bixbyite indium(III) oxide (Ia-3), N_O-Mo_In, +2 charge state, on the indium site with 6 oxygen neighbors between 2.13 and 2.23 Å; r²SCAN (remark: such values missed their lab check); O 1s XPS binding energy shift from the pristine host (initial-state approximation, one atom 2.1 Å away from the defect center) 1.47 eV; initial-state O 1s core-level binding-energy shift relative to the perfect crystal (single atom 2.3 Å from the defect center, lower value of the 2 inequivalent sites at that distance) 0.84 eV; O 1s BE shift vs. defect-free bulk in the initial-state approximation (single atom 2.3 Å from the defect centre, higher-valued of 2 environments at this distance) 1.58 eV; O 1s XPS binding energy shift from the pristine host (initial-state approximation, one atom 2.4 Å away from the defect center) 1.50 eV; O 1s XPS binding energy shift from the pristine host (initial-state approximation, one atom 3.2 Å away from the defect center) 0.55 eV; O 1s XPS binding energy shift from the pristine host (initial-state approximation, one atom 3.5 Å away from the defect center) 0.76 eV
substrate-free ZrO2 film with a thickness of 6 cation layers, cut parallel to the (001) plane of the polar Pca21 crystal, bulk P ∥ c, 1×2 cell, 2 × [OH⁻(ads) on the +P face, H⁺(ads) on the −P face] + 2 Y_Zr + 1 V_O per 53 Å² cell, central layers doped; LDA on r²SCAN+rVV10 geometries (remark: not checked against measurements; the doped film is only metastable; includes a rearrangement of a face; sensitive to the arrangement of H; its sign can depend on which middle layer the dopants took); change in the vacuum level difference across the slab relative to the undoped slab (positively polarised face minus negatively polarised face) -1.33 eV
polar orthorhombic (Pca21) ZrO2 with In on 6.25% of the cation sites and compensating vacancies on 1.56% of the O sites, (111) film at 0% biaxial strain, one quasi-random Zr30In2O63 cell, uniform polarization reversal with oxygen crossing the cation planes, through Pbcm; HSE06 on r²SCAN+rVV10 geometries; calculated E_g (at the transition state) 4.83 eV
(CH3)3CNH2* + O* → CH3C(CH2)(CH3)NH2* + OH* over Mo(110) at an O precoverage of 10.7 per nm², 1.12 nm² of surface per periodic cell; harmonic transition-state theory on r²SCAN+rVV10//rev-vdW-DF2 (remark: the same calculation in rev-vdW-DF2 missed its lab check on clean surfaces' barriers; the layer has a lower arrangement that the search missed; the layer rearranges into a higher form than its reference, and a lower one may exist; may be too fast, as any rise to the separated fragments isn't counted); log10 k_fwd (s⁻¹ per site, unit coverages) at 200 °C -2.5; log10 k_fwd (s⁻¹ per site, unit coverages) at 300 °C 0.1; log10 k_fwd (s⁻¹ per site, unit coverages) at 400 °C 1.9
NbC (niobium monocarbide) (Fm-3m), vacancy-mediated migration of Ag, substituting for C, as a complex with a vacant C site; r²SCAN (remark: not checked against measurements; activation energies built on it missed their lab check); migration energy for three-dimensional diffusion 3.13 eV; highest transition-state energy among the impurity hops, referenced to the ground-state impurity–vacancy complex 2.85 eV
amorphous In-Ga-O with In:Ga = 1:5, O atom (neighbours Ga at 1.85 Å (which has 4 O), Ga at 1.96 Å (5 O), In at 2.13 Å (5 O)), melt-quench model no. 2, without defects, 1 eV smearing, energy calibration from the experimental ZnO peak position; r²SCAN with half a core hole (remark: such values missed their lab check; a learned potential made the glass); photon energy at which the O K-edge absorption cross section first reaches 0.25 Mb 532.11 eV; center of gravity of the O K-edge absorption from 528 to 548 eV 539.17 eV; photon energy of the 1st of 4 absorption maxima at the oxygen K edge 533.9 eV; O K-edge XAS peak position (peak 2 of 4) 536.1 eV; energy of the 3rd of 4 absorption maxima at the oxygen K edge 538.9 eV; photon energy of the 4th of 4 absorption maxima at the oxygen K edge 541.0 eV
a-In–Ga–Zn–O with cation ratio In:Ga:Zn = 2:1:2, O atom (bonded to 3 In and 1 Zn; 3.79 Å from the defect) at interstitial H (charge +1; as a hydroxyl; nearest metals Zn at 2.4 Å, Zn at 2.4 Å, In at 2.5 Å, In at 2.6 Å and Ga at 2.7 Å); LAK on r²SCAN geometries (remark: such values missed their lab check; a learned potential made the glass); ¹⁷O C_Q 2.26 MHz
CoCp(CO)2 adsorbed on fluorinated monoclinic ZrO2(-111), with 18.0 F per nm², adsorbed without dissociation, 0.75/nm²; HSE06-D3//r²SCAN+rVV10 (remark: not checked against measurements; the surface is metastable, as it has a lower form; a bond of the surface opens); E_ad (negative values indicate attraction to the surface) -0.94 eV